Simulation summary

At the PET-OMAD-S (machine-learned potential) level, Ti4BiN2S [P-6m2] (remark: without LO-TO splitting) shows a highest optical phonon frequency at Γ of 546 cm⁻¹. At the DFT (PBEsol) level, SrPtGa3 [I4mm] (remark: without LO-TO splitting) shows a highest optical phonon frequency at Γ of 205 cm⁻¹. According to PET-MAD-S 1.6 (machine-learned potential), Y2SnTe4 [C2/m] (remark: without LO-TO splitting) has a highest optical phonon frequency at Γ of 175 cm⁻¹. According to MACE-MPA-0 (machine-learned potential), ZrNbW2N4 [P-6m2] (remark: doubtful: it relaxed to a cell whose proportions differ from the given one's by over 8%; without LO-TO splitting) has a highest optical phonon frequency at Γ of 495 cm⁻¹. According to PET-OMat-S+D3(BJ) (machine-learned potential), AuGaBrI3 [P1] (remark: without LO-TO splitting) has a highest optical phonon frequency at Γ of 256 cm⁻¹. At the DFT (PBEsol) level, Ti3Ru2 [P4/mmm] (remark: without LO-TO splitting) shows a highest optical phonon frequency at Γ of 366 cm⁻¹. According to PET-MAD-S 1.6 (machine-learned potential), Cu2ZnSiS3Se [Cm] (remark: without LO-TO splitting) has a highest optical phonon frequency at Γ of 465 cm⁻¹. At the MACE-MPA-0 (machine-learned potential) level, La2Pt3PdSn2 [P3m1] (remark: without LO-TO splitting) shows a highest optical phonon frequency at Γ of 157 cm⁻¹. At the DFT (PBEsol) level, Fe2Nb2O7 [C2/m] (remark: without LO-TO splitting) shows a highest optical phonon frequency at Γ of 863 cm⁻¹. At the DFT (PBEsol) level, SrPd2GaSi [P4/nmm] (remark: without LO-TO splitting) shows a highest optical phonon frequency at Γ of 315 cm⁻¹. At the PET-OMat-S (machine-learned potential) level, In5NP2Sb2 [R3m] (remark: without LO-TO splitting) shows a highest optical phonon frequency at Γ of 478 cm⁻¹. At the PET-OMat-S (machine-learned potential) level, Mg2RhAl3 [P63/mmc] (remark: without LO-TO splitting) shows a highest optical phonon frequency at Γ of 467 cm⁻¹. At the EAM (force field) level, Pd6Au2Ag [C2/m] (remark: without LO-TO splitting) shows a highest optical phonon frequency at Γ of 185 cm⁻¹. According to MACE-MPA-0 (machine-learned potential), HfRhCoGa [F-43m] (remark: without LO-TO splitting) has a highest optical phonon frequency at Γ of 193 cm⁻¹. According to DFT (PBEsol), CaMgAu2 [R-3m] (remark: without LO-TO splitting) has a highest optical phonon frequency at Γ of 259 cm⁻¹. At the MACE-MPA-0+D3(BJ) (machine-learned potential) level, HfSn2S6 [C2/m] (remark: without LO-TO splitting) shows a highest optical phonon frequency at Γ of 336 cm⁻¹.